DFT results

Task: estimate the r2SCAN on HSE06 geometries result for Si on Sn's site in rutile SnO2 (P42/mnm) (charge +1, spin 1/2, about C2v symmetry, nucleus: Sn with 6 O at 2.05 to 2.12 Å, 3.64 Å from the atom with the most spin, mean of 2 alike) (remark: the isotropic part lacks core polarization).
Answer: isotropic ¹¹⁹Sn hyperfine coupling constant A_iso 28.8 MHz and axial hyperfine parameter b(¹¹⁹Sn) in A∥ = a + 2b -0.52 MHz